Simulation summary

We ran HSE06-D3(BJ)//r2SCAN+rVV10 on the reaction [C5H7O2]* + Hf(NMe2)4 → NMe2* + [C5H7O2]Hf(NMe2)3* (Hf(NMe2)4 = tetrakis(dimethylamido)hafnium) at a full inhibitor layer of acetylacetone (enol) (bound by Hacac + OH* → C5H7O2* + H2O; 3.3 per nm²), less one molecule per cell, on amorphous HfO2 film surface with an areal OH density of 6.7/nm² (lateral cell area: 1.19 nm²) (remark: not checked against measurements; from a constrained structure, not a true saddle; one patch of a glass that a learned potential made; the constraint may raise the top) and found that its saddle-point energy relative to the isolated reactants is 1.22 eV and its activation barrier from the adsorbed state is 2.04 eV.

We ran GGA-PBEsol on ordered Bi-for-Si substitution (1 per 16 Si sites) in silicon (Si) (Fd-3m, #227) (neutral Si15Bi supercell, space group F-43m, (111)[11-2] shear, all other stress components relaxed) and found that its shear force per unit deformed area at 21% shear strain is 4.74 GPa, its shear force per unit deformed area at 24.5% shear strain is 4.99 GPa, its shear force per unit deformed area at 28% shear strain is 5.09 GPa, its shear force per unit deformed area at 31.5% shear strain is 5.08 GPa, its shear force per unit deformed area at 35% shear strain is 5.03 GPa and its shear force per unit deformed area at 38.5% shear strain is 4.88 GPa.

When the reaction O-[C3H9Si]* + Ru(EtCp)2 → O-Ru(EtCp)* + [C3H9Si]EtCp (Ru(EtCp)2 = bis(ethylcyclopentadienyl)ruthenium) at a full inhibitor layer of (dimethylamino)trimethylsilane (bound by SiMe3(NMe2) + H* → SiC3H9* + C2H7N; 2.5 per nm²) on (101) face of α-cristobalite (SiO2) bearing 4.9 single silanol groups per square nanometer (lateral cell area 1.63 nm², under 10 Pa of gas) is calculated with transition-state theory on rev-vdW-DF2//r2SCAN+rVV10 (remark: not checked against measurements; from a constrained structure, not a true saddle; with estimated vibrations), the log10(k/s⁻¹) from the adsorbed state at 250 °C is -39.1.

We ran HSE on host-network oxygen near the interface of a-InGaZnO4 covered by a-SiO2 (3.2 Å into the amorphous SiO2 from interface 1, total charge +1, reaction: O-H → H on another O, sought towards the channel's middle) (remark: one path at one site in one model; may include a change elsewhere in the stack; not checked against measurements) and found that its forward energy barrier is 0.78 eV, its back-reaction barrier, E_b,rev is 1.94 eV and its energy of the final state relative to the initial state is -1.16 eV.

We ran r2SCAN on HSE06 geometries on the complex formed by a substitutional W impurity at the In site and a Ga vacancy in IGZO (InGaZnO4) (P2/m, #10) (Ga and Zn ordered in rows, charge +1, spin 1/2, on the In site with 6 O at a mean 2.19 Å, about C1 symmetry, nucleus: Zn with 4 O at 1.95 to 2.00 Å, 1.96 Å from the atom with the most spin) (remark: not fully relaxed; the isotropic part lacks core polarization) and found that its ⁶⁷Zn Fermi contact parameter a is -20.4 MHz and its ⁶⁷Zn anisotropic hyperfine constant b (A∥ = a + 2b) is -2.85 MHz.

We ran r2SCAN+rVV10 on tetrakis(dimethylamido)hafnium adsorbed on a full inhibitor layer of benzenethiol (bound by PhSH → C6H5* + S* + ½ H2; 1.9 per nm²) on pristine Ru(0001) (lateral cell area: 1.57 nm²) (remark: not checked against measurements) and found that its non-dissociative adsorption energy (negative if bound) is -0.93 eV.

When N on O's site in alpha-Al2O3 (R-3c) (charge +3, atom: Al with 5 O at 1.77 to 2.02 Å and 1 N at 2.09 Å, 2.1 Å from the defect) is calculated with r2SCAN ΔSCF (remark: such values missed their lab check, which had only other elements), the binding-energy shift of the Al 2p photoemission peak from its position in the defect-free material is 1.59 eV, the Al 2p BE shift due to initial-state effects, relative to the perfect lattice is 1.64 eV and the core-hole screening component of the aluminum 2p XPS chemical shift vs. the defect-free crystal is -0.05 eV.

We ran PBEsol ΔSCF on r2SCAN+rVV10 geometries on a surface Mo atom (bonded to 2 O and 10 Mo, and to C of the adsorbate; 1.0 Å below the adsorbate-free surface's top heavy atom) beside reacted AlEt3 (split into C4H10Al (on O) and C2H5 (on Mo)) on 0.5 ML O(3-fold hollow)/Mo(110)-(2×1) (surface coverage 0.89 nm⁻²) (remark: its lab check passed, but had no case like this; other products may be lower) and found that its E_B(Mo 3d5/2) (E_F = 0, calibrated to one experimental line) is 228.33 eV and its binding energy offset of the molybdenum 3d5/2 photoemission peak from the substrate's own peak is 0.44 eV.

When the reaction O-H* + MoCl5 → O-MoCl4* + HCl at a full inhibitor layer of acetylacetone (enol) (bound by Hacac + OH* → C5H7O2* + H2O; 2.0 per nm²) on amorphous TiO2 film surface with an areal OH density of 4.1/nm² (lateral cell area 1.46 nm², under 10 Pa of gas) is calculated with transition-state theory on HSE06-D3(BJ)//r2SCAN+rVV10 (remark: not checked against measurements; one patch of a glass that a learned potential made; with estimated vibrations), the Arrhenius activation energy referenced to the adsorbed state at 400 °C is 0.28 eV, the log10(k/s⁻¹) from the adsorbed state at 400 °C is 9.8, the lg(k_rev/s⁻¹), T = 400 °C is 6.6 and the log10 of the reactive sticking probability at 400 °C is -0.1.

We ran a collision-limit estimate on PBE0-D3(BJ) with Lindemann falloff on the gas-phase reaction CH3CN → CH2CN + H (remark: not checked against measurements) and found that its common logarithm of an upper bound to k in s⁻¹ at 300 °C, N2 bath gas at 100 Pa is -19.8.

When W-doped m-HfO2 (space group P21/c), 6.25% W and 3.12% charge-compensating vacancies on the cation sites (unstressed, disorder represented by a single Hf29W2O64 quasirandom cell) is calculated with r2SCAN+rVV10 (remark: not checked against measurements), the average ion-clamped dielectric constant ε_∞ is 4.70.

When an O atom (bonded to 3 Ga; 1.62 Å from the defect) at interstitial H (charge +1; as a hydroxyl; nearest metals Ga at 2.4 Å, Ga at 2.6 Å, In at 2.6 Å, Ga at 2.8 Å and Ga at 2.9 Å) in amorphous In-Ga-Zn oxide (In:Ga:Zn = 1:4:1) is calculated with LAK on r2SCAN geometries (remark: such values missed their lab check; a learned potential made the glass; includes a lasting rearrangement of the glass), the oxygen-17 quadrupolar coupling C_Q is 4.02 MHz.

When diffusion of the Sc self-interstitial along the Σ5 (210)[001] symmetric tilt grain boundary in L12 Al3Sc is calculated with RPBE (remark: not checked against measurements; the defect's lowest form includes an antisite, and might come apart; a path might leave an antisite behind), the migration barrier E_m, [001] direction is 1.69 eV.

When CaNi2Si2 (I4/mmm, #139) is calculated with r²SCAN (remark: not checked against measurements), the ballistic conductance per unit area across the (001) plane is 0.643 ×10¹⁵ S/m², the ballistic conductance per unit area across the (100) plane is 0.831 ×10¹⁵ S/m², the ballistic conductance per unit area across the (110) plane is 0.797 ×10¹⁵ S/m², the ballistic conductance per unit area across the (101) plane is 0.829 ×10¹⁵ S/m², the ballistic conductance per unit area across the (111) plane is 0.809 ×10¹⁵ S/m² and the mean ballistic G/A, averaged over all planes is 0.793 ×10¹⁵ S/m².

We ran HSE06 (partly with r2SCAN force constants) + T-matrix and Boltzmann transport on a substitutional Si impurity at the P site in ZB indium phosphide (q = -1, n_def = 1 × 10²⁰ cm⁻³, no scattering by free carriers) (remark: the same calculation in r2SCAN missed its lab check on dopants that give free carriers; the defect's scattering is probably a little low; the change in the bonds probably reaches beyond the atoms calculated) and found that its average inverse phonon lifetime due to defects at 0.5 THz is 0.0039 ns⁻¹, its average inverse phonon lifetime due to defects at 1 THz is 0.090 ns⁻¹, its average inverse phonon lifetime due to defects at 1.5 THz is 1.6 ns⁻¹, its average inverse phonon lifetime due to defects at 2 THz is 18 ns⁻¹ and its average inverse phonon lifetime due to defects at 3 THz is 17 ns⁻¹.

When the gas-phase dissociation PhCF3 → Ph + CF3 (parent molecule: trifluoromethylbenzene) is calculated with ωB97M-V//ωB97X-D3(BJ) (remark: not checked against measurements), the bond dissociation energy at 0 K is 4.80 eV.